gas-phase dissociative ionization e⁻ + 1-C4H8 → CH3CH2CHCH + H⁺ + 2 e⁻, parent molecule: 1-butene by CCSD(T)//ωB97X-D3(BJ) => thermodynamic energy threshold E_thr at 0 K 18.31 eV
bare TiN(100), ordered monolayer of the thiol C8H18S (R-SH → RS* + ½ H2, R = octyl) by rev-vdW-DF2 (remark: this kind of calculation missed its lab check) => surface coverage that minimizes the energy per molecule (out of 3.2, 3.74 and 4.48) 4.48 molecules/nm²
the gas-phase reaction CoCp(CO)(py) → CoCp(CO) + pyridine, py: pyridine by r2SCAN-D4//PBE0-D3(BJ) (remark: this method missed its lab check; a ground state's spin is unsure) => enthalpy of bond dissociation at 298 K 63.2 kJ/mol
bare Ru(0001) surface versus a methylated amorphous SiO2 surface used to model SiOCH, with 2.8 Si-CH3 and 1.4 OH per nm², initial uptake of RuO4 after the inhibitor N,N-dimethylaniline (100 Pa; a full layer wherever it stays), precursor at 10 Pa by transition-state theory on r2SCAN+rVV10 (no better than guessing on published processes) (remark: this method missed its lab check on sticking probabilities; first steps on ideal surfaces, not a film's selectivity; one patch of a glass that a learned potential made; the slab may have a lower form; this approach missed its lab check on selectivity; uptake on Ru(0001) may be too high; uptake on SiOCH may be too low) => lg of the substrate-to-substrate uptake rate ratio, Ru(0001) divided by SiOCH, T = 150 °C 13.2, lg of the substrate-to-substrate uptake rate ratio, Ru(0001) divided by SiOCH, T = 250 °C 11.5, lg of the substrate-to-substrate uptake rate ratio, Ru(0001) divided by SiOCH, T = 350 °C 10.2
amorphous In-Ga oxide (In:Ga = 3:1), O atom (bonded to 1 In and 2 Ga; 3.34 Å from the defect) at interstitial H (charge -1; as H on metal; nearest metals In at 1.7 Å, Ga at 2.3 Å, In at 3.0 Å, Ga at 3.2 Å and Ga at 3.2 Å) by DFT (r2SCAN) (remark: not checked against measurements; a learned potential made the glass; the structure isn't a minimum in HSE06; usually not the lowest form at this charge; includes a lasting rearrangement of the glass; without the cell's charged background, about 0.2 eV higher per unit of positive charge; with the core hole its sign may differ) => O 1s BE shift (initial state only) vs. mean O BE of the defect-free film -0.10 eV, initial-state O 1s core-level shift (CLS) from the same atom's binding energy in the pristine structure 0.20 eV
bare beta-Ga2O3(010), ligand transfer O* + Hacac → O-H* + acac*, which hands acac to a top Ga atom (originally bonded to 3 O), 1.37 nm² cell by rev-vdW-DF2//r2SCAN+rVV10 (remark: not checked against measurements; the surface is metastable, as it has a lower form) => E_ads before reaction (negative = bound) -1.60 eV, energy change from the separated reactants to the product -2.82 eV
MgO (space group Fm-3m), substitutional Mn on the Mg site (Mn(Mg)), charge +2, 3 unpaired electrons by DFT (r2SCAN) => d_Mn–O (6 nearest O) 1.94 Å, spring constant along the Mn–O axis for each of the 6 nearest O atoms 5.6 eV/Å²
surface reaction CH3CH2CH3* → CH3CH2CH2* + H* on the Ni-terminated δ-Ni2Si(100) surface (axes b < a < c) by RPBE//rev-vdW-DF2 (remark: not checked against measurements) => ΔE of reaction with adsorbates at infinite separation 0.47 eV
Zr (space group P63/mmc), Sc on Zr's site at the I2 stacking fault on (0001) by RPBE on r2SCAN geometries (remark: not checked against measurements) => E_seg at the site nearest the fault plane, negative for binding 0.088 eV, E_seg at the most stable site near the fault, negative for binding 0.016 eV
amorphous In-Ga-Zn oxide (In:Ga:Zn = 3:1:2), In atom (bonded to 5 O at 2.07 to 2.28 Å), defect-free, quenched sample 1 by HSE06 on r2SCAN geometries (remark: such values missed their lab check, which had only other elements; a learned potential made the glass) => indium-115 quadrupolar coupling C_Q 99 MHz
NbP (space group I41md), self-supporting film (orientation (100), thickness 0.5 nm), 3 atomic layers, 300 K, current along [010] by PBEsol on rescaled r2SCAN geometries (remark: not checked against measurements; functionals differ widely on its moments) => ballistic-limit G/W 3.56 G₀/nm, ballistic conductance per unit area 0.553 ×10¹⁵ S/m², conductance per unit cross section relative to bulk in the ballistic limit 8.58, ratio of electrical conductivity to that of the bulk for a common constant relaxation time 3.74, relative contribution of the majority spin channel to the total ballistic conductance 71 %
gas-phase silylation reaction WCl5 + SiHCl3 → W(SiCl3)Cl4 + HCl by PBE0-D3(BJ)//ωB97X-D3(BJ) (ωB97X-V for some structures) (remark: not checked against measurements; strong spin-orbit coupling is left out) => ΔH‡(298 K) relative to separated reactants on the doublet surface 110.4 kJ/mol
bare (0001) face of ruthenium, reaction SiH3(NiPr2) → SiH3* + NiPr2* (SiH3(NiPr2) = (diisopropylamino)silane) at a full inhibitor layer of butanethiol (bound by BuSH → C4H9S* + ½ H2; 5.7 per nm²), 1.57 nm² cell by r2SCAN+rVV10 (remark: not checked against measurements; from a constrained structure, not a true saddle; the inhibitors move aside, over an unknown barrier) => apparent barrier (transition state vs. separated reactants) 5.15 eV, activation energy Ea referenced to the adsorbed state 5.56 eV, ΔETS, inhibited minus uninhibited surface, each at its best site 8.07 eV
(10-14) surface of MgCl2, reaction Mg(PEt3)* + PEt3(g) → Mg(PEt3)2* at a top Mg atom (originally bonded to 5 Cl), 1.56 nm² cell by RPBE//r2SCAN+rVV10 (remark: not checked against measurements; a state may be metastable) => ligand uptake energy (negative = exothermic) 1.10 eV
β-Si3N4, complex formed by substitutional B on the Si site and substitutional C on the N site (B(Si)–C(N)), charge +2, C1 symmetry, local vibrational mode: the 2nd highest of 3 by HSE06 at r2SCAN's lattice => harmonic frequency 1211 1/cm
amorphous InGaZnO4 quenched at 270 K/ps, In atom (bonded to 6 O; 3.88 Å from the defect) at an O vacancy (charge +2; the missing O was bonded to 1 In, 1 Ga and 1 Zn; nearest metals In at 2.6 Å, Zn at 2.7 Å, Zn at 2.8 Å, Ga at 2.9 Å and In at 3.1 Å) by HSE06 on r2SCAN geometries (remark: such values missed their lab check, which had only other elements; a learned potential made the glass; includes a lasting rearrangement of the glass) => indium-115 quadrupolar coupling C_Q 259 MHz
loss of one H atom from adsorbed Mo(C2H5)I3 to the Mo(110) surface, leaving Mo(C2H4)I3* and H* by r2SCAN+rVV10//rev-vdW-DF2 (remark: the same calculation in rev-vdW-DF2 missed its lab check) => activation energy from the adsorbed reactant 0.69 eV
bare (110) face of tungsten, reaction HfCp(NMe2)3 → C11H22HfN3* + H* (by C-H scission; HfCp(NMe2)3 = (cyclopentadienyl)tris(dimethylamido)hafnium) at a full inhibitor layer of butyl(dimethylamino)dimethylsilane (bound by SiMe2(nBu)(NMe2) → SiC8H20N* + ½ H2; 2.0 per nm²), 1.48 nm² cell by r2SCAN+rVV10 (remark: not checked against measurements; a product has no bond to the surface, and might desorb) => reaction energy to the adsorbed products, relative to the separated reactants -0.09 eV
gas-phase reaction AlH → Al + H by CCSD(T)//PBE0-D3(BJ) (remark: not checked against measurements) => enthalpy of bond dissociation at 298 K 300.5 kJ/mol
missing oxygen atom in amorphous In-Ga-Zn oxide with In, Ga and Zn in the atomic ratio 3:2:1 by DD-PBE0 (remark: a learned potential made the glass; may be too deep; leaves out levels buried in the valence band; some of its traps are shallow in r2SCAN, and may ionise in a larger cell) => σ of the occupied KS defect level over sites, charge 0 0.42 eV
monoclinic HfO2 (space group P21/c), Au on Hf's site, net spin 1 μB at charge 0 and 0 μB at charge -1 by HISS (remark: one charge is never the lowest (negative U); such values missed their lab check) => Franck–Condon energy EFC in final charge state 0, from the ground-state geometry of initial charge state -1 1.43 eV, electron–phonon coupling strength (Huang–Rhys factor) in charge state 0, from the geometry of charge state -1 45, effective vibrational quantum ħΩ at charge 0 along the generalized coordinate Q between charge states 0 and -1 28 meV, Franck–Condon energy EFC in final charge state -1, from the ground-state geometry of initial charge state 0 1.54 eV, electron–phonon coupling strength (Huang–Rhys factor) in charge state -1, from the geometry of charge state 0 45, effective vibrational quantum ħΩ at charge -1 along the generalized coordinate Q between charge states 0 and -1 30 meV
gas-phase EI fragmentation pathway GeFCl + e⁻ → GeF + Cl⁺ + 2e⁻ by r2SCAN-D4//ωB97X-D3(BJ) (remark: not checked against measurements) => thermodynamic energy threshold E_thr at 0 K 17.31 eV
rutile TiO2, substitutional P on the Ti site (P(Ti)) by hybrid DFT (HSE06) (remark: this method missed its lab check on levels) => zero-phonon transition energy for hole capture by the q = 0 defect 2.98 eV, Franck-Condon shift dFC for capture of a hole by a center of charge 0 0.96 eV, average phonon energy for hole capture in charge state 0 77 meV, lower-bound Huang-Rhys factor for capture of a hole by the defect with charge 0 12.4, classical energy barrier for hole capture by multiphonon emission at charge 0 1.07 eV, PL band maximum ħω_max for radiative capture of a VBM hole in charge state 0 2.02 eV
amorphous Ta2O5 surface with an OH density of 4.7 nm⁻², reaction O-[C5H13O2Si]* + MoO2Cl2 → O-MoO2Cl* + [C5H13O2Si]Cl at a full inhibitor layer of trimethoxy(propyl)silane (bound by Si(nPr)(OMe)3 + H* → SiC5H13O2* + CH4O; 1.6 per nm²), less one molecule per cell,, 1.27 nm² cell by HSE06-D3(BJ)//r2SCAN+rVV10 (remark: not checked against measurements; one patch of a glass that a learned potential made; the separated products may be too high; the slab has a lower form) => ΔE_rxn (separated reactants → separated products) 0.56 eV
gas-phase reaction Se(NEt2)2 → SeH(NEt2) + EtN=CHMe by ωB97M-V//PBE0-D3(BJ) (remark: not checked against measurements; unsure, as CCSD(T) disagrees) => enthalpy of activation at 298 K (one step) 221.0 kJ/mol, Gibbs free energy of activation at 298 K and 1 bar (one step) 218 kJ/mol, Gibbs free energy of activation at 500 K and 1 bar (one step) 218 kJ/mol, Gibbs free energy of activation at 700 K and 1 bar (one step) 217 kJ/mol
phosphorus–oxygen bond rupture in a cluster model of P2O5–SiO2 glass, PO(OH)2-OPO(OH)2, through acid hydrolysis with the H3O⁺ ion in aqueous media, 3 further explicit waters, etchant at 1 mol/L, associative path by ωB97M-V/SMD//B3LYP-D4 (remark: this method missed its lab check; probably too high, as the hydronium must stay beside the bond) => Gibbs energy change ΔG for forming the prereaction complex from the separated reactants at 25 °C -6.6 kJ/mol, ΔGIM relative to the sum of the isolated reactants (adduct intermediate, T = 25 °C) 73.2 kJ/mol, free energy of the second transition state (P–O bond breaking and 3 hydrogen transfers) with respect to the isolated reactants at 25 °C 75.7 kJ/mol, free energy of the product complex with respect to the isolated reactants at 25 °C -20.5 kJ/mol
tetragonal P42/nmc Hf0.5Zr0.5O2 with Ni substituting 6.25% of the cation sites and charge-compensating vacancies on 3.12% of the O sites, stress-free, one quasi-random Hf15Zr15Ni2O62 cell by r2SCAN+rVV10 (remark: the tetragonal cell is distorted, and is tetragonal only on average) => average Z*_Born(Ni) 2.14 e, average Z*_Born(Hf) 5.22 e, average Z*_Born(Zr) 5.34 e, average Z*_Born(O) -2.62 e
gaseous AuS, name: gold monosulfide by ωB97M-V//ωB97X-D3(BJ) => energy change of the cation on relaxation from the neutral geometry 0.00 eV, negative-ion energy change on relaxing from the neutral's geometry 0.00 eV
gaseous Ir(O2CH), name: (formato)iridium by CCSD(T)//ωB97X-D3(BJ) (remark: not checked against measurements; a ground state's spin is unsure) => ionisation energy (vertical) 8.66 eV, IE_ad 8.06 eV, EA_v 1.52 eV
the aqueous cleavage of the Si-O bond of Si(CH3)3-OSi(OH)3 (a cluster model of a silylated oxide or low-k film) by HO2⁻ (keeping its O-O bond), 3 further explicit waters, etchant at 1 mol/L, associative path by ωB97M-V/SMD//B3LYP-D4 (remark: this method missed its lab check) => ΔG‡ at 25 °C (maximum rise in G from the reactants or any prior minimum) 73.7 kJ/mol, log10(k_Eyring/s⁻¹) per bond at 25 °C with 1 mol/L etchant -0.1, log10 of the dilute-limit bimolecular TST rate constant per bond in M⁻¹ s⁻¹ at 25 °C 2.5
CH-for-S substitution in a free-standing octahedral (1T) HfS2 monolayer by hybrid DFT (HSE06) (remark: one charge is never the lowest in HSE06 (negative U); such values missed their lab check) => (+1/0) defect level above the top of the valence band 1.23 eV, (+1/0) defect level below the bottom of the conduction band 0.95 eV, (+1/0) transition level referenced to vacuum -5.83 eV
O vacancy near the a-SiO2/monolayer-MoS2 interface, 1.8 Å into the amorphous SiO2 from interface 1, at a site bonded to 2 Si by HSE06+D3(BJ) (remark: one site in one model) => total spin moment in charge state +1 1 μB, shortest Si-Si distance across the vacancy in charge state +1 4.54 Å, largest Hirshfeld atomic magnetic moment, on Si, in charge state +1 0.61 μB